We ran rev-vdW-DF2 on the SiH₃SiH₂ adsorbate on Rh(211) precovered with acetylacetonate (acac) at an areal density of 1.7 nm⁻² (1.78 nm² cell, acac: acetylacetonate) and found that its shortest Si-Rh distance (adsorbate Si, surface Rh) is 2.33 Å, its shortest H-Rh distance (adsorbate H, surface Rh) is 1.69 Å, its longest intra-adsorbate Si-H bond length is 1.75 Å and its Si–Si bond length in the adsorbate is 2.35 Å.

We ran rev-vdW-DF2 on SiH2I adsorbed on Si-terminated MnP-type RhSi(011) (axes b < a < c) precovered with 4.4 CH2CHCH2 per nm² (1.58 nm² surface supercell) (remark: the layer rearranges into a higher form than its reference, and a lower one may exist) and found that its shortest Si-Rh distance (adsorbate Si, surface Rh) is 2.32 Å, its shortest H-Rh distance (adsorbate H, surface Rh) is 1.73 Å, its longest intra-adsorbate Si-H bond length is 1.69 Å and its intra-adsorbate Si–I bond length is 2.56 Å.